DFT results

BiSbSeTe2 (space group P21/m), 2D form, thickness of 2 layers; HSEsol; E_vac − E_VBM 5.4 eV
NiAu(10-10) surface (space group R-3m), thickness t = 6.5 Å; PBE; net spin moment 0.3 μ_B/atom
CoPd (space group Pmmn), (100) surface, 9.2 Å film; r2SCAN; work function Φ 4.4 eV
6R-PbI2, 2D form, 1 monolayer; r2SCAN+rVV10; E_f -0.9 eV atom⁻¹
GeSi7 (space group R3); rSCAN; average DOS within approximately ±0.4 eV of the Fermi level 0.077 states/eV per atom
Al4AsP2Sb (space group Cm); LAK (remark: doubtful: it includes the strain energy of another functional's geometry); mixing enthalpy with respect to Cm Al4As3Sb and Cm Al4P3Sb -1.165 meV atom⁻¹
Ni3Al4(001) surface (space group C2/m), thickness t = 9.0 Å; RPBE; average DOS within approximately ±0.2 eV of the Fermi level 0.555 states/eV per atom
Ti2FeCoO6 (space group R3); rSCAN (remark: doubtful: it includes the strain energy of another functional's geometry); E_f -2.6 eV atom⁻¹
GaAlSb2 (space group P-4m2); mBJ; calculated largest gap near EF 0.972 eV; calculated energy of the lowest unoccupied state relative to the highest occupied state 0.972 eV
In2AlAs2Sb (space group Imm2); PBE+D3; calculated VBM–CBM gap 0.0 eV
Ru4GeSi3 (space group R3); HSE06; calculated largest gap near EF 0.721 eV; calculated energy of the lowest unoccupied state relative to the highest occupied state 0.721 eV
MgZnO2 (space group P3m1), neutral F interstitial (F_i), 36-atom host supercell, chemical potentials taken from the elemental phases; SevenNet-0 (machine-learned potential); formation enthalpy -1.0 eV